At the the RPA on formation and cohesion (on r2SCAN's orbitals) level, orthorhombic WIr₂ (Cmcm, orthorhombic) shows an E_f (RPA) of -0.34 eV per atom and a cohesive energy in the random-phase approximation of 7.98 eV per atom.